DFT results

Calculations on tetragonal HfP2Ta3 (I4mm) with PET-OMAD-S (machine-learned potential) yield a formation energy of -0.73 eV/atom.

With PBEsol, we obtain for SrCa3Te2S2 (Cmmm) (-1.5% biaxial strain in the (001) plane) a static dielectric constant of 20.8.

With PBEsol, we obtain for rock-salt BrNa (+3.38% shear strain between [110] and [001]) a lowest optical phonon at the zone centre (negative if imaginary) of 136.9 cm⁻¹.

With r2SCAN, we obtain for tetragonal CdFePt2 (P4/mmm) a lowest optical phonon at the zone centre (negative if imaginary) of 74.98 cm⁻¹.

With HSE06+D3(BJ), we obtain for trigonal Ca2Cl2S (P-3m1) a mean electron effective mass of 0.59 m_e.

Calculations on monoclinic IrSnTe4 (C2/m) (+3% uniaxial strain along [001]) with PBEsol yield a volume of 27.4 Å³/atom.

With r2SCAN, we obtain for CsCuS (P63/mmc) a mean electron effective mass of 0.42 m_e.

With HSE06+D3, we obtain for monoclinic HfS4Te (C2/m) a computed smallest direct gap of 1.605 eV.

Calculations on rhombohedral PbSSe4Zn4 (R3m) with HSE12s yield a computed smallest direct gap of 1.710 eV and a hole mass (harmonic mean over directions) of 0.455 m_e.

Calculations on hexagonal Al6RhZn2 (P-62m) with HSE06 yield a shear modulus (Hill average) of 35.13 GPa, a Young's modulus (Hill average) of 93.30 GPa, an elastic constant C11 of 202.7 GPa, an elastic constant C12 of 69.69 GPa, an elastic constant C13 of 56.49 GPa and an elastic constant C33 of 98.40 GPa.

Calculations on rhombohedral Pb4SSe3 (R-3m) with HSE06 yield a formation energy of -0.60 eV/atom.

With PBEsol, we obtain for trigonal Cd2HgS2Te (P3m1) an elastic constant C44 of 12.23 GPa, a Poisson's ratio (Hill average) of 0.371, a longitudinal speed of sound in a polycrystal of 3.415 km/s, a transverse speed of sound in a polycrystal of 1.547 km/s and an elastic Debye temperature of 171.2 K.

Calculations on tetragonal AgCuGeS4Zn (I-4) (+1.12% shear strain between [110] and [001]) with PBEsol yield an energy relative to the unstrained cell of 0.293 meV/atom and a shear stress of 0.426 GPa.

With r2SCAN+D3(BJ), we obtain for rhombohedral Bi2S2Se (R-3m) (+0.8% uniaxial strain along [1-100]) a computed smallest direct gap of 1.067 eV.

Calculations on NaTaOCl4 (C2) (-2.4% biaxial strain in the (100) plane) with rVV10 yield a lattice constant b of 3.787 Å, a lattice constant c of 6.705 Å, a density of 3.935 g/cm³, a mean distance to the nearest neighbour of 2.345 Å, a shortest distance from O to its first shell of neighbours of 1.893 Å and a longest distance from O to its first shell of neighbours of 1.894 Å.

Calculations on HgZnSe2 (Cm) with r2SCAN yield a formation energy of -0.54 eV/atom.